According to HSE06, AgAsS<sub>2</sub> in #9 has a calculated least direct gap of 1.40 eV. In experiments on AgAsS2 (phase not stated), the smallest direct gap is 2.14 eV (293 K, photoconductivity spectral maximum). According to r2SCAN, Heusler Co<sub>2</sub>FeSi has a density of 7.63 g/cm³, an energy above competing phases of -43 meV/atom, a cohesive energy of 5.11 eV/atom and a states at Fermi level of 0.17 per eV per atom. According to r2SCAN, CsAg in #221 has a volume of 43.6 Å³/atom. At the r2SCAN+U level, TbBiV<sub>2</sub>W<sub>2</sub>O<sub>12</sub> in #7 shows a bulk modulus of 155 GPa.